DFT results

When ordered Ta0.5Nb0.5Au4Ag in P4/mmm, #123 (-0.75% uniaxial strain along [001]) is calculated with GGA-PBEsol, the V/N is 16.9 Å³/atom.
When Al4CuSb4Te in Cm, #8 is calculated with PET-OMAD-S (machine-learned potential), the E_f is -0.08 eV/atom.
We ran r2SCAN+D4 on kyanite (Al2SiO5) (-2.4% uniaxial strain along [100], other dimensions held) and found that its hole conductivity effective mass (directional harmonic mean) is 2.547 m_0.
When Sc2YSi4 in Immm, #71 is calculated with r²SCAN, the Debye characteristic temperature from elastic data is 535.3 K.